First-principles data

| Formula | System | Functional | Remark | min. d(Sn–Sn), intracluster [angstrom] | Shortest interatomic distance to H in the surface [angstrom] | Total Bader charge of the cluster [e] | sum of the Hirshfeld spin moments of the cluster atoms [Bohr magnetons] | Adhesion energy of the cluster to the support, without cluster relaxation energy (positive = attractive) [eV] |
|---|---|---|---|---|---|---|---|---|
| Sn_3 cluster on α-cristobalite SiO2(101) (2.4 OSiMe3/nm², 2.4 OH/nm²) | lowest-energy 3D or upright configuration | r²SCAN+rVV10 | may include a change of the surface itself; an atom lies within the surface | 2.76 | 3.05 | 0.13 | 0.0 | 0.42 |